Simulation summary

* [Ru(C₈H₅O₄)(OH)(H₂O)₄]⁺(aq), octahedral, doublet, ligand bound by 1 carboxyl O, protonated at carboxyl O; ligand, in any protonation state: phthalate: ωB97M-V/SMD//B3LYP-D4 with 12 explicit outer waters total IAO charge on the outer water molecules 0.37 e